DFT results

r²SCAN run on tetragonal In₄Rh₂Mn (space group P4/mmm, no. 123) finished: elastic Debye temperature = 277.3 K
PBEsol run on monoclinic Sc₃Ca₂Se₆ (space group C2/m, no. 12) finished: elastic Debye temperature = 332.1 K
HSE06 run on orthorhombic PbSc (space group Pnma, no. 62) finished: elastic Debye temperature = 201.7 K
PBEsol run on LaB6 (space group Pm-3m) finished: elastic Debye temperature = 807.1 K, elastic constant C11 = 487.8 GPa, elastic constant C12 = 26.55 GPa, elastic constant C13 = 27.38 GPa, elastic constant C33 = 488.5 GPa, elastic constant C44 = 92.99 GPa [experiment: Debye temperature 438 K (calorimetric), C11 474 GPa (single crystal, 200 K, ultrasonic), C12 18 GPa (single crystal, 200 K, ultrasonic), C44 90.1 GPa (single crystal, 300 K, sound velocity)]
PET-OMat-S (machine-learned potential) run on monoclinic SnSi₄C₅ (space group Cm, no. 8) finished: elastic Debye temperature = 875.8 K
PBEsol run on AlW5 (space group C2/m) finished: elastic Debye temperature = 366.1 K
r²SCAN run on tetragonal AgLuS₂ (space group I4₁md, no. 109) finished: elastic Debye temperature = 248.4 K
PBEsol+D3 run on tetragonal CaRb₂F₂I₂ (space group I4/mmm, no. 139) finished: elastic Debye temperature = 207.2 K